Simulation summary

We ran LDA on Cl substituting for Se (next to 3 Pt) in Pt3NiSe8 in R-3m (1 in 32) and found that its density of states within about 0.4 eV of the Fermi energy is 0.301 states/eV per atom.
We ran mBEEF on Nb7B6S in P-1 (close pair) and found that its density of states within about 0.4 eV of the Fermi energy is 0.358 states/eV per atom.
We ran PBEsol on copper substituting for zinc in CaMgYZn in F-43m, cubic (on 1 of 8 sublattice sites) and found that its density of states within about 0.4 eV of the Fermi energy is 0.746 states/eV per atom.
We ran HSEsol on cubic Laves phase NbCo2 and found that its density of states within about 0.4 eV of the Fermi energy is 0.892 states/eV per atom.
When platinum substituting for palladium (next to 8 Pd and 4 W) in WPd7 in I4/mmm, tetragonal (on 1 of 28 sublattice sites) is calculated with PBEsol (remark: doubtful: it relaxed to a cell whose proportions differ from the given one's by over 8%), the density of states within about 0.4 eV of the Fermi energy is 0.855 states/eV per atom.
When TaWSSe3 in Cm, monoclinic is calculated with rev-vdW-DF2, the density of states within about 0.4 eV of the Fermi energy is 0.349 states/eV per atom.
We ran PBEsol on a neutral platinum-on-germanium antisite defect (site 2 of 3) in Ca2NbPt3Ge4 in P-4m2, tetragonal (30-atom supercell) and found that its density of states within about 0.4 eV of the Fermi energy is 0.510 states/eV per atom.
When a neutral tellurium-on-sulfur antisite defect (site 2 of 5) in ZrMo3S5Te3 in P3m1, trigonal (36-atom supercell) is calculated with LDA, the density of states within about 0.4 eV of the Fermi energy is 0.284 states/eV per atom and the maximum local spin moment is 0.001 Bohr magnetons.
We ran HSE06 on N substituting for S (6-fold site) in Sr3MgY3S8 in R-3m (1 in 16) and found that its density of states within about 0.4 eV of the Fermi energy is 0.134 states/eV per atom.
We ran r2SCAN+D3(BJ) on In substituting for Pt in 1T-PtSe2 in P-3m1 (1 in 9) and found that its density of states within about 0.4 eV of the Fermi energy is 0.209 states/eV per atom.
When cadmium substituting for aluminum (next to 6 Ca and 3 Mg) in CaMgAl in P-62m, hexagonal (on 1 of 9 sublattice sites) is calculated with LDA, the density of states within about 0.4 eV of the Fermi energy is 0.636 states/eV per atom.
We ran AM05 on a neutral Ta vacancy in Hf3TaN4 in Pmm2 (32-atom cell) and found that its density of states within about 0.4 eV of the Fermi energy is 0.275 states/eV per atom.